First-principles data

the YCuOSe (1 0 0) surface (P4/nmm) (3.8 Å film) was studied in PBEsol, where its calculated bandgap energy equals 0.98 eV. Experimentally, bulk YCuOSe (P4/nmm) has an optical gap of 2.58 eV (polycrystal, bulk sample).
Within WC, the ordered Mg2Si0.25Sn0.75 (1 1 1) surface (Pm-3m) (11.5 Å film) is found to have an E_vac − E_VBM of 3.38 eV.
A neutral Ti vacancy defect (VTi) in Ti2Cr2C3N (R-3m) (32-atom cell) was studied in r2SCAN, where its average displacement of first-nearest-neighbor atoms away from the defect site equals 0.035 Å and its largest displacement of a host atom equals 0.159 Å.
Within PBEsol, Ga incorporated on the Si sublattice (GaSi) (9-fold site) in La5Si3O (Fmmm) (1 in 12) is found to have an energy of substitution of 0.52 eV.
Pb4CdS5 (I4/m) was studied in HSE06, where its calculated minimum vertical band gap equals 1.506 eV and its hole effective mass (harmonic mean over directions) equals 0.344 m_e.
A (001) film of PdIn (about 10 Å thick, with Cd for the outermost In) was studied in HSE12s, where its work function φ equals 4.37 eV.
Within MACE-MPA-0 (machine-learned potential), ordered K2AgAuSe0.5S1.5 (Imm2) is found to have a bulk elastic modulus of 33 GPa.
The (110) surface of IrCoPtAl (P4mm) (3.9 Å film) was studied in PBEsol+DMFT, where its largest paramagnetic-state d-shell local moment at long times equals 1.657 Bohr magnetons, its maximum short-time (τ = 0) d-shell moment equals 1.911 Bohr magnetons and its effective mass enhancement equals 5.901.
S incorporated on the Cl sublattice (SCl) (site 1 of 2) in ordered RbCl0.75Br0.25 (I4/mmm) (1 in 15) was studied in MS1 (remark: doubtful: differences from other cells or methods may come from unequal k-meshes, smearings or other settings), where its highest spin moment of any atom equals 0.519 Bohr magnetons.
Within PBEsol, a sheet of V3S2 is found to have a work function φ of 4.34 eV.
Within vdW-DF-cx, Nb incorporated on the W sublattice (NbW) (next to 6 Se) in ordered W0.75Mo0.25S0.5Se1.5 (Cm) (1 in 6) (remark: doubtful) is found to have a total magnetization of the cell of 0.002 Bohr magnetons and a highest spin moment of any atom of 0.001 Bohr magnetons.
A neutral O vacancy defect (VO) (next to 1 Hf and 2 Ti) in Hf2TiGeO8 (P2/m) (24-atom cell) was studied in M06-SX, where its calculated largest gap near EF equals 2.869 eV, its calculated energy gap between occupied and unoccupied states equals 0.926 eV, its total magnetization of the cell equals 2 Bohr magnetons and its highest spin moment of any atom equals 0.625 Bohr magnetons.
ordered IrBiTe0.75S0.25 (R3) was studied in r2SCAN (remark: doubtful: the gap is so narrow that the bands may be inverted), where its conduction-band effective mass equals 0.29 m_e.
Within r2SCAN+D3(BJ)-ATM, the monoclinic Lu2O3 (1 0 0) surface (C2/m) (4.5 Å film) is found to have an E_vac − E_VBM of 5.29 eV.
the UCrO4 (0 0 1) surface (P21/c) (10.7 Å film) was studied in PBEsol+U, where its electron affinity equals 3.18 eV.
Pd5Zn (P-62m) was studied in PET-MAD-S 1.6 (machine-learned potential), where its Voigt–Reuss–Hill shear modulus equals 36.36 GPa, its isotropic Young's modulus in the Voigt–Reuss–Hill (VRH) scheme equals 101.6 GPa, its C11 equals 217.2 GPa, its C12 equals 156.4 GPa, its C13 equals 119.4 GPa and its C33 equals 254.5 GPa.